Calculated properties

Within r2SCAN+rVV10, a film of Ta₂Ni (110) on Ba₂TiSi₂O₈ (100) is found to have a shortest distance across of 2.12 Å and an interface dipole of 1.17 eV.
Within r2SCAN+rVV10, a film of Ti₂AlC (0001) on Ag₂BaSnSe₄ (010) is found to have a shortest distance across of 2.52 Å and an interface dipole of -0.188 eV.
Within r2SCAN+rVV10, a film of Nb₃Te (110) on ScNiSb (110) is found to have a shortest distance across of 2.45 Å and an interface dipole of -0.348 eV.
a film of V₃B₄ (001) on c-BN (110) was studied in r2SCAN+rVV10, where its shortest distance across equals 1.97 Å and its interface dipole equals -1.28 eV.
a film of TmTl (100) on CoAl₂O₄ (100) was studied in r2SCAN+rVV10, where its shortest distance across equals 2.10 Å and its interface dipole equals -1.21 eV.
Within r2SCAN+rVV10, P42/mnm IrO2(100) on Cm AlGa3N4(010) [wurtzite (11-20)] is found to have a shortest distance across of 1.49 Å and an interface dipole of 1.40 eV.
a film of TiC (100) on CdZnTe₂ (112) [zincblende (110)] was studied in r2SCAN+rVV10, where its shortest distance across equals 2.12 Å and its interface dipole equals -0.601 eV.
Within r2SCAN+rVV10, a film of ScPt₃ (100) on CoAl₂O₄ (100) is found to have a shortest distance across of 1.93 Å and an interface dipole of -1.23 eV.